crystal  case  functional  remark  result
ZB AsGa  Si replacing As adjacent to a missing As atom, charge +2, Cs symmetry, local vibrational mode: the highest of 3, mainly a stretch of Ga-Si  r2SCAN  -  fraction of the mode's kinetic energy localized on the defect's Si atom 0.79; mode KE fraction on one Ga (2.33 Å from defect Si) 0.13; kinetic energy fraction of the mode localized on the larger contributor of the 2 Ga neighbors at 2.36 Å from the defect Si 0.03; kinetic energy fraction of the mode localized on the smaller contributor of the 2 Ga neighbors at 2.36 Å from the defect Si 0.03; angle of the mode eigenvector to a ⟨100⟩ axis at the defect's silicon atom 17 °
zinc-blende InP  C replacing P adjacent to Si replacing In, charge 0, C3v symmetry, local vibrational mode: the 6th highest of 6 found about its light atoms, 2-fold degenerate, in a phonon gap  r2SCAN  further local modes may be missing  fraction of the mode's kinetic energy localized on the defect's Si atom 0.28; fraction of the mode's kinetic energy on a P atom 2.37 Å from the defect's Si atom (largest fraction among 3 such atoms) 0.16; 2nd highest kinetic energy distribution (KED) fraction among the 3 phosphorus atoms 2.37 Å from the defect's silicon 0.15; 3rd highest kinetic energy distribution (KED) fraction among the 3 phosphorus atoms 2.37 Å from the defect's silicon 0.14
cubic AsB  interstitial H, charge -1, C3v symmetry, local vibrational mode: the 4th highest of 4, mostly of atoms other than the defect's H, in a phonon gap  r2SCAN  -  mode KE fraction on one B (1.20 Å from defect H) 0.83; fraction of the mode's kinetic energy localized on the defect's H atom 0.05
cubic diamond (C)  substitutional Al atom adjacent to interstitial C, charge -2, Cs symmetry, local vibrational mode: the 5th highest of 5 found about its light atoms, mostly of atoms other than the defect's C  r2SCAN  the defect has a further local mode, which wasn't calculated  modal KE fraction (nearby C, 3rd highest value of 3) 0.03